Calculated properties

compound & symmetry & system & theory & result \\
\hline
ordered Rb0.75K0.25Te & P-6m2, #187 & - & HSE & computed least direct gap 1.10 eV \\
Cs2Cd(SeO3)2 & R-3m & - & HSE & computed band gap 5.19 eV \\
Na3PSe3S & R3m, #160 & - & r2SCAN+rVV10 & volume 23.1 Å³/atom \\
Mg2P2Se6 & P-31m, #162 & temperature: 300, carriers: holes, doping: 19 & phonons at Γ and the response to a field (r2SCAN+rVV10) & static permittivity, as AMSET was given it 8.5; polar phonon's effective energy 35 meV \\